DFT results

Crystal; Space group; System; Functional; Remark; Result
TiGeSe; P4/nmm; -; r2SCAN meta-GGA; -; cell volume per atom 17.1 A^3/atom
CdAlBS4; I-4; (101) surface; r2SCAN+rVV10; may be polar; surface formation energy 0.71 J/m²
sodium orthovanadate (Na3VO4); I-42m, #121; (110) slab; r2SCAN meta-GGA; -; surface formation energy 0.53 J/m²
Ca3SbN; P63/mmc; -; r2SCAN meta-GGA; -; ΔE_f -1.23 eV atom⁻¹
MnCrHfO7; P-31c, #163; -; r2SCAN+U+rVV10; -; "theoretical smallest direct gap 2.59 eV; theoretical E_gap with SO coupling 2.59 eV"
Ba23HfN8F24; Cm, #8; -; r2SCANh; -; net magnetization 0.00 μB/atom
Be2Au4O5(OH)3F3; P2_1/m, #11; (001) slab; r2SCAN+rVV10; -; "ionization energy (IE) calculated with a semilocal XC functional 8.86 eV; electron affinity χ from a semilocal functional 7.16 eV"
PaCu2Si2; I4/mmm; -; r2SCAN meta-GGA; -; "density ρ 8.83 g cm⁻³; energy above the convex hull of competing phases -58 meV per atom; energy of cohesion 5.15 eV atom⁻¹; Fermi-level density of states 0.84 per eV per atom"
SrCa2N2; Ibca, #73; (011) slab; r2SCAN+U; -; surface formation energy 0.88 J/m²
SnGeTe2; P21/c; -; HSE06 hybrid DFT; -; theoretical smallest direct gap 0.91 eV
RbNaAgSbSe4; I-4; -; r2SCAN+rVV10; -; net magnetization 0.00 μB/atom
YGe3; R-3m, #166; -; r2SCAN meta-GGA; -; "rigidity modulus 24 GPa; E-modulus 63 GPa"